Simulation summary

| Formula | Space group | System | Theory | Calculated VBM–CBM gap [eV] | experiment |
|---|---|---|---|---|---|
| La6N4TeS | C2/m | - | DFT (PBEsol) | 0.00 | - |
| WNi3MgZn | I4/mmm | - | HSE06 hybrid DFT | 0.00 | - |
| C5VW4 | P-6m2, hexagonal | - | HSEsol | 0.00 | - |
| Pd7Ti | Fm-3m, cubic | +3% biaxial strain parallel to (001), zero out-of-plane strain | HSE06 hybrid DFT | 0.00 | - |
| CdTe | - | pressure: 3 GPa | DD-r2SCANH | 1.92 | CdTe (sphalerite, F-43m) at ambient pressure: band gap 1.5 eV (at Γ) |
| Be2Cd2S3Se | R3m, rhombohedral | ε = -1.5% along [1-100], all other strain components zero | sX-LDA | 2.17 | - |
| AuBaFSe | P4/nmm, tetragonal | - | LDA (VWN) | 0.26 | - |
| B7NP6 | R3, rhombohedral | lattice parameters set to B7NAs6 values | SCAN0 | 3.33 | - |